| Formula | Space group | Functional | Lowest Γ-point phonon frequency excluding acoustic modes (imaginary reported as negative) [1/cm] | κl,avg (300 K) [W/(m K)] | Lattice thermal conductivity perpendicular to the c axis at room temperature [W/(m K)] | Lattice thermal conductivity in the c direction at room temperature [W/(m K)] | Mean phonon thermal conductivity κph at room temperature, excluding phonon-isotope scattering [W/(m K)] |
|---|---|---|---|---|---|---|---|
| AgIn4AlSe8 | P-42m | GGA-PBEsol | 33.68 | 1.872 | 2.303 | 1.011 | 1.885 |